Calculated properties

r²SCAN+rVV10 gives a ferroelectric Pca2_1 Hf0.5Zr0.5O2(001) film sandwiched between Mo(110) electrodes under short-circuit conditions (8 cation planes thick, ordered alloy, bcc Mo strained to fit the film, abrupt single-domain model, polarization counted from cubic fluorite, with 1/6 O removed for each outermost cation at its top interface) (remark: not checked against measurements; such voltages were far off in lab checks, mostly with the wrong sign) a top-minus-bottom electron barrier asymmetry at D = 0, expressed as a voltage of 0.06 V.
RPBE on r²SCAN+rVV10 geometries predicts that a shorted PbTiO3-based FeCAP (P4mm phase, (001) orientation) with Pt(001) electrodes (17 cation planes thick, ending in PbO, fcc Pt strained to fit the film, abrupt single-domain model, with Ca in place of all the outermost cations at its top interface) (remark: not checked against measurements; carriers spilled into the film in r2SCAN+rVV10, so barriers and fields reflect a pinned band edge, not the interface; such voltages were far off in lab checks, mostly with the wrong sign) has a top-minus-bottom electron barrier asymmetry at D = 0, expressed as a voltage of -0.56 V.
r²SCAN+rVV10 gives a ferroelectric Pca2_1 Hf0.5Zr0.5O2(001) film sandwiched between W(110) electrodes under short-circuit conditions (8 cation planes thick, ordered alloy, bcc W strained to fit the film, abrupt single-domain model, polarization counted from cubic fluorite, with 1/2 O added and 1/2 H added for each outermost cation at its top interface) (remark: not checked against measurements; such voltages were far off in lab checks, mostly with the wrong sign) a top-minus-bottom electron barrier asymmetry at D = 0, expressed as a voltage of -0.06 V.
RPBE on r²SCAN+rVV10 geometries gives a ferroelectric Pca2_1 Hf0.5Zr0.5O2(111) film sandwiched between Ru(0001) electrodes under short-circuit conditions (6 cation planes thick, ordered alloy, hcp Ru strained to fit the film, abrupt single-domain model, polarization counted from cubic fluorite, with 1/2 H added for each outermost cation at its top interface) (remark: not checked against measurements; such voltages were far off in lab checks, mostly with the wrong sign) a top-minus-bottom electron barrier asymmetry at D = 0, expressed as a voltage of -0.02 V.
RPBE on r²SCAN+rVV10 geometries gives a BaTiO3(001) thin-film capacitor (polar tetragonal P4mm phase) with TiC(001) electrodes at zero bias (short circuit) (16 cation planes thick, ending in TiO2 below and BaO above, rock-salt TiC strained to fit the film, abrupt single-domain model) (remark: not checked against measurements; the electrode is strained by up to 8.2%; a band edge may be pinned at the Fermi level; sensitive to the k-mesh; carriers spilled into the film in r2SCAN+rVV10, so barriers and fields reflect a pinned band edge, not the interface; such voltages were far off in lab checks, mostly with the wrong sign) a top-minus-bottom electron barrier asymmetry at D = 0, expressed as a voltage of -0.23 V.
RPBE on r²SCAN+rVV10 geometries predicts that a tetragonal P4mm PbTiO3(001) slab between two Ir-terminated IrAl(001) contacts held at the same potential (16 cation planes thick, ending in TiO2 below and PbO above, CsCl-type IrAl strained to fit the film, abrupt single-domain model) (remark: not checked against measurements; the electrode is strained by up to 8.3%; carriers spilled into the film in r2SCAN+rVV10, so barriers and fields reflect a pinned band edge, not the interface; such voltages were far off in lab checks, mostly with the wrong sign) has a top-minus-bottom electron barrier asymmetry at D = 0, expressed as a voltage of 0.42 V.
TASK on r²SCAN+rVV10 geometries gives a wurtzite Al0.67Sc0.33N(0001) capacitor with short-circuited Al(111) electrodes (8 cation planes thick, ordered alloy with zigzag chains of the rarer cation, fcc Al strained to fit the film, abrupt single-domain model, with 1/3 N removed for each outermost cation at its top interface) (remark: not checked against measurements; an electrode reconstructed; such voltages were far off in lab checks, mostly with the wrong sign) a top-minus-bottom electron barrier asymmetry at D = 0, expressed as a voltage of -0.37 V.
TASK on r²SCAN+rVV10 geometries gives a shorted capacitor of wurtzite Al0.67Sc0.33N (0001) between Pt(111) electrodes (8 cation planes thick, ordered alloy with zigzag chains of the rarer cation, fcc Pt strained to fit the film, abrupt single-domain model, with Si in place of all the outermost cations at its top interface) (remark: not checked against measurements; an electrode reconstructed; such voltages were far off in lab checks, mostly with the wrong sign) a top-minus-bottom electron barrier asymmetry at D = 0, expressed as a voltage of 0.18 V.
PBEsol on r²SCAN+rVV10 geometries predicts that a polar Pca2_1 Hf0.5Zr0.5O2(001) slab between the Ti faces of two TiN(111) electrodes shorted together (8 cation planes thick, ordered alloy, rock-salt TiN strained to fit the film, abrupt single-domain model, polarization counted from cubic fluorite, with 1/2 N added for each outermost cation at its top interface) (remark: not checked against measurements; a band edge is near the Fermi level in r2SCAN+rVV10, so carriers may spill into the film; such voltages were far off in lab checks, mostly with the wrong sign) has a top-minus-bottom electron barrier asymmetry at D = 0, expressed as a voltage of 0.11 V.
PBEsol on r²SCAN+rVV10 geometries predicts that a tetragonal P4mm PbTiO3(001) slab between two Rh-terminated RhAl(001) contacts held at the same potential (16 cation planes thick, ending in TiO2 below and PbO above, CsCl-type RhAl strained to fit the film, abrupt single-domain model) (remark: not checked against measurements; the electrode is strained by up to 7.8%; carriers spilled into the film in r2SCAN+rVV10, so barriers and fields reflect a pinned band edge, not the interface; such voltages were far off in lab checks, mostly with the wrong sign) has a top-minus-bottom electron barrier asymmetry at D = 0, expressed as a voltage of 0.46 V.
RPBE on r²SCAN+rVV10 geometries predicts that a shorted capacitor of tetragonal (P4mm) BaTiO3 (001) between Co-ended CoAl(001) electrodes (16 cation planes thick, ending in TiO2 below and BaO above, CsCl-type CoAl strained to fit the film, abrupt single-domain model) (remark: not checked against measurements; carriers spilled into the film in r2SCAN+rVV10, so barriers and fields reflect a pinned band edge, not the interface; sensitive to spin; such voltages were far off in lab checks, mostly with the wrong sign) has a top-minus-bottom electron barrier asymmetry at D = 0, expressed as a voltage of -0.05 V.
LDA on r²SCAN+rVV10 geometries predicts that a shorted capacitor of tetragonal (P4mm) BaTiO3 (001) between SrO-ended SrRuO3(001) electrodes (17 cation planes thick, ending in TiO2, cubic perovskite SrRuO3 strained to fit the film, abrupt single-domain model, with Zr in place of all the outermost cations at its top interface) (remark: not checked against measurements; a band edge is near the Fermi level in r2SCAN+rVV10, so carriers may spill into the film; such voltages were far off in lab checks, mostly with the wrong sign) has a top-minus-bottom electron barrier asymmetry at D = 0, expressed as a voltage of 0.01 V.
RPBE on r²SCAN+rVV10 geometries predicts that a wurtzite Al0.67Sc0.33N(0001) capacitor with short-circuited Mo(110) electrodes (8 cation planes thick, ordered alloy with zigzag chains of the rarer cation, bcc Mo strained to fit the film, abrupt single-domain model, with 2/3 N added for each outermost cation at its top interface) (remark: not checked against measurements; an electrode reconstructed; such voltages were far off in lab checks, mostly with the wrong sign) has a top-minus-bottom electron barrier asymmetry at D = 0, expressed as a voltage of 0.46 V.